Calculated properties

phosphosilicate glass with one P to eight Si (modelled as Si32P4O74), reaction P=O + HF → P(F)-OH of one molecule with one P=O bond, at one 1.45 Å bond picked for a low transition state, with the attacked P bonded to 4 O, and the double bond's O to 1 P by r2SCAN on r2SCAN+rVV10 geometries (remark: not checked against measurements; the glass is a bond-switching model) → initial-state energy (molecule next to the bond) referenced to the free gas and the bare glass -0.50 eV
O-terminated TiN(111) with 1 ML O on the sites of the next N layer and H on 1/3 of the O atoms, reaction OH* + Hacac → acac* + H2O (Hacac = acetylacetone (enol)), A = 0.93 nm², P = 10 Pa by transition-state theory on optB88-vdW//r2SCAN+rVV10 (remark: r2SCAN+rVV10 missed its lab check on sticking probabilities; a higher saddle may lie on the way) → Arrhenius activation energy of the reaction from the adsorbed state at 250 °C 3.01 eV, decadic logarithm of the rate coefficient in s⁻¹ for reaction out of the adsorbed state at 250 °C -15.7, log10(k_rev/s⁻¹) at 250 °C -6.2, log10 of the reaction probability per surface collision at 250 °C -23.6
monoclinic HfO₂, Mg_Hf–V_O complex, charge -1, spin 1/2, on the O site with 3 Hf at a mean 2.08 Å, about C1 symmetry, nucleus: O with 2 Hf at 1.99 to 2.01 Å and 1 Mg at 2.11 Å, 3.63 Å from the atom with the most spin by r2SCAN on HSE06 geometries (remark: in a test radical the isotropic part was over 25% off the all-electron value) → isotropic part of the ¹⁷O hyperfine tensor -13.9 MHz, ¹⁷O anisotropic hfi parameter (A∥ − a)/2 -2.48 MHz
gas-phase reaction GaMe2(vinyl) → GaMe2 + vinyl by PBE0-D3(BJ) (remark: not checked against measurements) → bond-breaking enthalpy at 298 K 341.9 kJ mol⁻¹, reaction entropy at a temperature of 298 K and a pressure of 1 bar 167 J/(mol K)
bare Cu(111) surface, HfCl4 adsorbed on a full inhibitor layer of hexafluoroacetylacetone (enol) (bound by Hhfac → C5HO2F6* + ½ H2; 2.7 per nm²), less one molecule per cell,, A = 1.48 nm², P = 10 Pa by transition-state theory on r2SCAN+rVV10 (remark: not checked against measurements; with estimated vibrations) → log10(equilibrium coverage) of the molecularly adsorbed species at 250 °C, as a fraction of sites and with reactions neglected -1.4
(O₂)_i in a-InZnO (In:Zn = 1:3), site by a void, relaxed structure for q = 0: triplet O₂, r(O–Zn) = 2.27 Å at one end, no O–metal bond at the other by hybrid DFT (HSE06) (remark: a learned potential made the glass; not checked against measurements, and a related check on crystals missed; one site in one model; includes a lasting rearrangement of the glass) → (2−/0) thermodynamic transition level below the conduction band edge 0.58 eV, (2−/1−) thermodynamic transition level below the conduction band edge 0.20 eV
the gas-phase dissociation GeHFCl2⁻ → GeHFCl⁻ + Cl by ωB97M-V//ωB97X-D3(BJ) (remark: not checked against measurements) → dissociation energy at 0 K 2.45 eV
Pd_4 cluster on hydroxylated α-Al₂O₃(0001) with 15.3 bridging OH groups per nm², most stable 3D or vertical isomer by r2SCAN+rVV10 → minimum Pd–Pd distance within the cluster 2.51 angstrom, nearest-neighbour distance to surface H 2.05 angstrom, qB(cluster) 0.01 e, net spin magnetisation of the cluster by Hirshfeld partitioning 2.0 Bohr magnetons, adhesion energy from a single-point free-cluster reference at the supported geometry (positive if bound) 2.31 eV
an extra Cu atom in amorphous HfSiO4, Fermi level at mid-gap by DFT (r2SCAN) (remark: not checked against measurements; a learned potential made the glass) → preferred charge state 1 e
amorphous Al2O3 on amorphous In3GaZn2O8, Zn atom (bonded to 5 O at 1.95 to 2.22 Å; 2.0 Å into the amorphous In3GaZn2O8 from the interface) in a stack by r2SCAN ΔSCF on HSE06 geometries (remark: atoms' shifts narrowly missed their lab check; one small model of the interface) → Zn 2p binding energy shift relative to the average inside the amorphous In₃GaZn₂O₈ 0.62 eV
beta-Si₃N₄ (P6₃/m), point defect P_N, 6h N site, charge +1, 1 unpaired electron, no free-carrier scattering, averaged over directions by PBEsol (partly with r2SCAN force constants) + T-matrix and Boltzmann transport (remark: the same calculation in r2SCAN missed its lab check on dopants that give free carriers; the defect's scattering is probably a little low; leaves out scattering by the defect's spin or reorientation; this method makes the pure crystal's conductivity far too high; a defect's relative effect may be much too large; rough, as an atom is too loosely held to be harmonic) → threshold defect concentration (10% decrease in lattice thermal conductivity κ_lat, 300 K) 4.2e+18 per cm³, threshold defect concentration (50% decrease in lattice thermal conductivity κ_lat, 300 K) 5.4e+19 per cm³
wurtzite-structure Al₀.₆₇Sc₀.₃₃N containing 2.08 at.% calcium and 2.08 at.% hafnium relative to total cations, cell and ions relaxed to zero stress, single Al₃₀Sc₁₆HfCaN₄₈ SQS cell by DFT-PBEsol → static dielectric tensor component ε11 = ε22 at constant strain (3 ∥ c) 10.18, low-frequency dielectric constant for E ∥ c, clamped cell 14.44
3C-SiC (F-43m) with Al on 3.12% of the Si sites (1.5×10²¹ cm⁻³), periodic array of neutral dopants, at the undoped r2SCAN lattice, no spin-orbit coupling by DFT (r2SCAN) (remark: not checked against measurements) → depth of the Fermi level below the VBM 0.138 eV, distance of the Fermi level below the bottom of the conduction band 1.844 eV
gaseous GaCp, name: (cyclopentadienyl)gallium by binary-encounter-Bethe (BEB) theory on Hartree-Fock orbitals with an ωB97M-V threshold (remark: not checked against measurements) → Maxwellian EII rate coefficient at kT_e = 2 eV 8.5e-16 m³/s, Maxwellian EII rate coefficient at kT_e = 3 eV 5.2e-15 m³/s, Maxwellian EII rate coefficient at kT_e = 5 eV 2.6e-14 m³/s, Maxwellian EII rate coefficient at kT_e = 10 eV 1.1e-13 m³/s
monoclinic (P21/c) ZrO2 with Ti on 6.25% of the cation sites, clamped to the polar phase's (111) plane at -1% biaxial strain, in its own lowest orientation, one quasi-random Zr30Ti2O64 cell by r2SCAN+rVV10 (remark: the monoclinic phase is strongly distorted) → mean Z* of Ti 5.30 e, mean Z* of Zr 5.36 e, mean Z* of O -2.68 e
gas-phase OH⁺ formation via e⁻ + HfCl₃(OH) → HfCl₃ + OH⁺ + 2e⁻ by PBE0-D3(BJ)//ωB97X-D3(BJ) (remark: not checked against measurements) → Eth (thermochemical, 0 K) 18.58 eV